DFT (PBE) predicts that the (112̄0) surface plane of Si₂CGe (space group P3m1) (3.5 Å film) has a conduction band minimum below the vacuum level of 4.20 eV.
HSE06@PBE gives the (112̄0) surface plane of ordered Cd₀.₅Zn₀.₅Se (space group P3m1) (8.1 Å film) a conduction band minimum below the vacuum level of 3.64 eV.
PBE+D3 gives the (112̄0) surface plane of Al₂NP (space group P3m1) (5.2 Å film) a conduction band minimum below the vacuum level of 3.97 eV.
PBE0@PBE gives the (010) surface plane of BaGa₂As₂ (space group P2₁/c) (10.1 Å film) a conduction band minimum below the vacuum level of 2.98 eV.
PBEsol+D3(BJ) predicts that a nanosheet of BiSbSe₃ (space group R3m) (1 layer) (remark: doubtful) has a conduction band minimum below the vacuum level of 4.93 eV.
DFT (PBEsol) predicts that the (112̄0) surface plane of SnSi₂CGe₂ (space group P3m1) (7.6 Å film) has a conduction band minimum below the vacuum level of 4.59 eV.
PBE+D3(BJ) gives a nanosheet of Al₆Te₂SSe₃ (remark: doubtful) a conduction band minimum below the vacuum level of 3.66 eV.
DFT (PBE) predicts that a slab cut parallel to the (101̄0) plane of Sc₂AlN₃ (about 8 Å thick ({211} on the underlying cubic axes), with Ga for the outermost Sc) has a conduction band minimum below the vacuum level of 5.15 eV.
PW91 predicts that the (112̄0) surface plane of ordered SnS₀.₅Te₀.₅ (space group R3̄m) (4.3 Å film) has a conduction band minimum below the vacuum level of 3.66 eV.
r2SCAN+D4 gives the (001) surface plane of rutile-type MgH₂ (9.0 Å film) a conduction band minimum below the vacuum level of 1.68 eV.
PW91 predicts that the (0001) surface plane of β-Si₃N₄ (7.3 Å film) has a conduction band minimum below the vacuum level of 3.93 eV. Experiment gives Si3N4 (amorphous) an electron affinity of 2.1 eV.
HSE06@PBE predicts that the (112̄0) surface plane of MgPbSSe (space group R3m) (8.1 Å film) has a conduction band minimum below the vacuum level of 3.09 eV.
DFT (PBEsol) gives the (110) surface of half-Heusler TiPtGe (space group F-43m) (12.5 Å film) a conduction band minimum below the vacuum level of 4.20 eV.
HSE06@PBE predicts that the (100) surface plane of YTaO₄ (space group P2₁) (5.1 Å film) has a conduction band minimum below the vacuum level of 3.20 eV.
DFT (PBE) predicts that the (100) surface plane of K₂NiAs₂ (space group Cmcm) (6.4 Å film) has a conduction band minimum below the vacuum level of 0.73 eV.
PBEsol+D3(BJ) gives a nanosheet of BiSbSTe₂ (space group R3m) (3 layers) (remark: doubtful) a conduction band minimum below the vacuum level of 3.89 eV.